Calculated properties

According to RPBE, Co2Ni2PtSi3 (Pm, #6) has an average volume per atom of 12.7 Å3/atom.
At the MACE-MPA-0 (machine-learned potential) level, MnFe2Ni5 (C222, #21) (+2% isotropic strain within the (001) plane) shows an average volume per atom of 11.8 Å3/atom.